DFT results

According to HSE06, tetragonal Sr-Ir-Cu-Ga compound Sr2Ir3CuGa4 (space group P-4m2, tetragonal) has an enthalpy of formation of -0.53 eV atom⁻¹.

According to r2SCAN, the Mn_Mo defect (next to 6 Al and 8 Mo) in tetragonal Mo-Al compound Mo4Al3 (space group I4/mmm, tetragonal) (1/20 substitution) has a substitution energy of 0.71 eV.

At the r2SCAN level, the Fe_Cu defect in monoclinic Pt-Cu compound Pt4Cu (space group C2/m, monoclinic) (1/6 substitution) shows a lattice constant a of 8.671 angstrom, a lattice constant b of 3.901 angstrom, a cell parameter along the c axis of 6.133 angstrom, an average bond length at the dopant site (12 nearest neighbors) of 2.736 angstrom and a relative change in mean atomic volume of 0.333 %.

According to r2SCAN+D3(BJ), the Mo_i[0] defect in monoclinic Mo3NbS7Se (space group Pm, monoclinic) (supercell size: 24 atoms) (remark: doubtful: the cells may differ in a second way, such as a distortion that only some of them made, so their differences needn't come from the stated change) has a maximum atomic displacement in the host lattice of 0.995 angstrom.